First-principles data

[PBEsol] Hf₂PdAg₃ [P4mm], Au substituting for Pd (Au_Pd), 1 out of 4: lattice constant a = 3.486 Å, c = 8.721 Å, average bond length at the dopant site (10 nearest neighbors) = 2.868 Å, relative change in volume per atom = 0.590 %
[r2SCAN] Sr2PdNi3As4 [P-4m2], Sb substituting for As (site 3 of 3), 25% Sb: lattice constant a = 4.351 Å, c = 9.871 Å, average bond length at the dopant site (5 nearest neighbors) = 2.619 Å, relative change in volume per atom = 4.944 %